Simulation summary

orthorhombic TiTaIrPtSi₂ (Pmm2) by DFT-PBEsol => B0 201 GPa
monoclinic BaYTiN₃ (C2/c) by HSEsol => static dielectric constant κ 29.3